| crystal | system | theory | remark | vertical defect-to-conduction-band transition energy, initial charge -2 [eV] |
|---|---|---|---|---|
| monoclinic HfO2 | vacancy–zirconium defect pair (V_O–Zr_Hf), on O bonded to 4 Hf at 2.20 Å on average, magnetization 1 μB per cell at charge -1 and 0 μB per cell at charge -2 | DD-r2SCAN | the spin is unsure; such values missed their lab check | 1.16 |